Q: What does harmonic transition-state theory on RPBE//rev-vdW-DF2 give for the reaction CHCO* → CH* + CO* on Mo(111)?
A: The lg(k_fwd/s⁻¹) at 200 °C is 8.5, the lg(k_fwd/s⁻¹) at 300 °C is 9.3, the lg(k_fwd/s⁻¹) at 400 °C is 9.9 and the log10 of the site-normalized backward rate constant in s⁻¹ at unit coverages, 300 °C is 9.8.

Task: estimate the harmonic transition-state theory on r2SCAN+rVV10//rev-vdW-DF2 result for the reaction Ru(CH2CHCHCH2)(PhEt)* → Ru(CH2CHCHCH2)* + PhEt* on Ru(0001) precovered with 10.1 H per nm² (1.59 nm² cell, PhEt: ethylbenzene) (remark: the same calculation in rev-vdW-DF2 missed its lab check on clean surfaces' barriers; the barrier may be far too high, as the path may not begin at the reactant's lowest pose; the search may have missed a lower arrangement of the layer; may be too fast, as any rise to the separated fragments isn't counted).
Answer: lg(k_fwd/s⁻¹) at 200 °C 7.7, lg(k_fwd/s⁻¹) at 300 °C 8.7, lg(k_fwd/s⁻¹) at 400 °C 9.3 and base-10 logarithm of the reaction probability per incident gas molecule at 300 °C, if not blocked by the layer 0.0

Q: What does harmonic transition-state theory on rev-vdW-DF2 give for the dissociation of adsorbed CH3CH2CH2CH3 into adsorbed CH3CH2CH2CH2 and H on Rh(111) (remark: this method missed its lab check on barriers)?
A: The lg(k_fwd/s⁻¹) at 200 °C is 6.8, the lg(k_fwd/s⁻¹) at 300 °C is 7.8, the lg(k_fwd/s⁻¹) at 400 °C is 8.5, the log10 of the site-normalized backward rate constant in s⁻¹ at unit coverages, 300 °C is 8.0 and the common logarithm of the reaction probability per molecule striking the surface from the gas at 300 °C is -3.0.